DFT results

According to LAK on r²SCAN geometries, an In atom (bonded to 6 O at 2.07 to 2.35 Å) in amorphous InGaZnO4 (defect-free, quenched sample 7) (remark: such values missed their lab check, which had only other elements; a learned potential made the glass) has a ¹¹⁵In quadrupole coupling C_Q (eQV_zz/h) of -270 MHz.